Computed values

With r2SCAN+SOC, we obtain for a (11-20)-oriented surface of AgCaPdZn (R3m) (6.6-Å-thick slab) a surface energy γ of 1.0 J/m2.
With DFT (r2SCAN), we obtain for LaLu<sub>3</sub>O<sub>24</sub>W<sub>6</sub> (P1) an absorption edge at α = 10 μm⁻¹ of 4.405 eV, a reflectance at 589 nm of 14.21 %, a n at 589 nm of 2.210, an optical constant k at λ = 589 nm of 0.000, a n at 193 nm of 2.099 and an optical constant k at λ = 193 nm of 0.986.
Calculations on CdS<sub>4</sub>SeZn<sub>4</sub> (I-4) with BEEF-vdW yield a m<sub>e</sub>* of 0.15 m₀.
With DFT (LDA), we obtain for Ge<sub>2</sub>Ni<sub>5</sub>S<sub>8</sub>Sb (P-42m) (middle one of the dopant pairs) a density of electronic states g(E) within roughly 0.4 eV on either side of the Fermi level of 0.719 states/eV per atom.
With DFT (LDA), we obtain for Ag<sub>2</sub>InSr<sub>2</sub> (C2/c) a density of electronic states g(E) within roughly 0.2 eV on either side of the Fermi level of 0.633 states/eV per atom.
With rVV10, we obtain for a neutral Pt-on-Se antisite (site 3 of 4) in Pt5S5Se4Te (P3m1) (45-atom cell) a density of electronic states g(E) within roughly 0.4 eV on either side of the Fermi level of 0.262 states/eV per atom.
With N12, we obtain for ordered Cd<sub>0.2</sub>Mg<sub>0.8</sub>O (I-4) an absorption edge at α = 10 μm⁻¹ of 3.543 eV, a reflectance at 589 nm of 10.10 %, a n at 589 nm of 1.932, an optical constant k at λ = 589 nm of 0.000, a n at 193 nm of 2.116 and an optical constant k at λ = 193 nm of 0.301.
With DFT (r2SCAN), we obtain for AuNiTi<sub>2</sub> (P4mm) an enthalpy of formation of -0.4 eV/atom.
Calculations on Fe-site Ga in CFeLaN (P4/nmm) (sublattice concentration 1/8) with r2SCAN+rVV10 yield a density of electronic states g(E) within roughly 0.4 eV on either side of the Fermi level of 0.286 states/eV per atom, a spin polarization ratio near the Fermi energy of 23.85 %, a net spin magnetization integrated over the cell of 13.6 μB and a highest spin magnetic moment among all atomic sites of 2.340 μB.
Calculations on the (11-20) surface of Ga3BN2P2 (P3m1) (8.3 Å film) with r2SCAN+SOC yield an IP of 5.2 eV.
With hybrid DFT (HSE06), we obtain for ScO2 (C2/m) a minimum interatomic distance of 1.424 angstrom.
Calculations on a neutral missing Sb atom in Au<sub>2</sub>InSbSn<sub>2</sub> (R3m) (24-atom simulation cell) with MS-B86bl yield a density of electronic states g(E) within roughly 0.4 eV on either side of the Fermi level of 0.412 states/eV per atom.